Simulation summary

At the DFT-r2SCAN level, the monoclinic Mg2MoN4W (111) surface (space group Pm, #6) shows a surface formation energy of 1.28 J/m2.
At the r2SCAN+rVV10 level, orthorhombic As2BeSn (space group Pna2_1, #33) shows a bulk modulus B of 70 GPa.
At the DFT-r2SCAN level, the orthorhombic CuKS3Zr (001) surface (space group Cmcm, #63) shows a surface formation energy of 0.51 J/m2.
According to DFT-r2SCAN, Ba2CdZrO5 (space group Ima2) has a heat of formation of -2.86 eV per atom.
At the DFT-r2SCAN level, VW2C3 (space group P63/mmc) shows a bulk modulus B of 362 GPa.
At the DFT-r2SCAN level, tetragonal Mg2N3P (space group P4_2/mnm, #136) shows a heat of formation of -1.06 eV per atom.
According to DFT-r2SCAN, tetragonal N5Ti4Zr (space group I4/m, #87) has a magnetic moment per atom of 0.00 Bohr magnetons per atom.
According to DFT-r2SCAN, trigonal Ni2O12Th7 (space group P-3m1, #164) has a volume of 15.2 A^3/atom.
According to DFT-r2SCAN, cubic BIn2Mn6 (space group Fm-3m, #225) has a density ρ of 6.92 g/cm³, an energy relative to the most stable decomposition products of 32 meV per atom, an energy of cohesion of 3.47 eV per atom and a density of states at the Fermi level of 0.37 per eV per atom.
Experiment gives KF·4H2O (P21/c) a density of 1.45 g/cm³. According to r2SCAN+rVV10, monoclinic KF·4H2O (space group P2_1/c, #14) has a density ρ of 1.51 g/cm³, an energy relative to the most stable decomposition products of 0 meV per atom and an energy of cohesion of 3.62 eV per atom.
According to DFT (LDA), ThPdSn (space group Pnma) has a volume of 22.4 A^3/atom.
At the r2SCAN+rVV10 level, CaMgGa2 (space group I-42d) shows a volume of 26.1 A^3/atom.
At the DFT-r2SCAN level, tetragonal La2Si2Y (space group P4/mbm, #127) shows a shear modulus μ of 45 GPa and a Young's modulus of elasticity of 111 GPa.
At the r2SCAN+rVV10 level, tetragonal Au3BiPd4Pt2 (space group I4/mmm, #139) shows a heat of formation of -0.10 eV per atom.
According to DFT-r2SCAN, rhombohedral CeCo15LiS32Zn7 (space group R3m, #160) has a density ρ of 4.62 g/cm³ and an energy of cohesion of 3.94 eV per atom.
At the DFT-r2SCAN level, a neutral V_Cd center in tetragonal Cd3HgInLiSe4Te2 (space group P-42_1m, #113) (Cd-rich) shows an E_f of 3.52 eV.
At the DFT-r2SCAN level, the tetragonal FeGe (101) surface (space group P4/mmm, #123) shows a surface formation energy of 0.45 J/m2.
According to DFT-PBEsol, Y17Zr20N40 (space group R-3m) has a magnetic moment per atom of 0.00 Bohr magnetons per atom.
At the DFT-r2SCAN level, triclinic HIrRu3Te8 (space group P-1, #2) (spin-restricted) shows a heat of formation of -0.23 eV per atom.
At the DD-r2SCANH with spin-orbit coupling level, monoclinic Ca2HfO6Ti (space group P2_1/c, #14) shows a bandgap difference (lowest direct − fundamental, DD-r2SCANH) of 0.00 eV.
At the r2SCAN+rVV10 level, trigonal Cs2S9Sc6 (space group P-31m, #162) shows a density ρ of 3.36 g/cm³, an energy relative to the most stable decomposition products of 44 meV per atom, an energy of cohesion of 5.31 eV per atom and a density of states at the Fermi level of 0.29 per eV per atom.
At the r2SCAN+D4 level, 1T-SiTe2 (space group P-3m1, #164) shows a magnetic moment per atom of 0.00 Bohr magnetons per atom.
At the DFT-r2SCAN level, the hexagonal Ca10O25V6 (10-11) surface (space group P-6, #174) shows a surface formation energy of 0.74 J/m2.
At the DFT-r2SCAN level, trigonal La2NdO4 (space group P3m1, #156) (remark: 4f moments left out; the magnetic order is undecided) shows a magnetic moment per atom of 0.14 Bohr magnetons per atom.
According to DFT-r2SCAN, orthorhombic AlLaLiNd3O8 (space group Amm2, #38) (remark: 4f levels left out) has a calculated smallest valence-to-conduction band separation at the same k-point of 2.86 eV.
At the r2SCAN+rVV10 level, trigonal Mo12O48PdZr5 (space group P-3, #147) shows a volume of 14.9 A^3/atom.
At the r2SCAN+rVV10 level, cubic La3SbTe3 (space group P2_13, #198) shows a calculated smallest valence-to-conduction band separation at the same k-point of 0.90 eV.
According to HSEsol, orthorhombic GaNdO4Sr (space group Aem2, #39) (remark: 4f levels left out) has a calculated smallest valence-to-conduction band separation at the same k-point of 5.11 eV and a bandgap calculated with spin–orbit coupling (SOC) of 5.10 eV.
According to DFT-r2SCAN, the (010) surface of LaYAl2O6 (space group Pmn21) has an IP of 6.01 eV.
At the DFT-r2SCAN level, the triclinic Ni17O20Rh2 (11-6) surface (space group P-1, #2) (on: cation) shows an adsorption energy for H2O bound to a cationic metal or metalloid centre of -1.13 eV, an adsorption energy for NH3 bound to a cationic metal or metalloid centre of -1.66 eV and an adsorption energy difference (H2O minus NH3) at a metal or metalloid cation site of 0.54 eV.
According to DFT-r2SCAN, the (100) surface of Sr12Ga8Al6O32Te (space group I-4) (remark: perhaps lowered by a distortion) has a surface formation energy of 1.51 J/m2.
At the DFT-r2SCAN level, Sc4TiN4 (space group I4/m) shows a density ρ of 4.26 g/cm³, an energy relative to the most stable decomposition products of 69 meV per atom, an energy of cohesion of 6.32 eV per atom and a density of states at the Fermi level of 0.34 per eV per atom.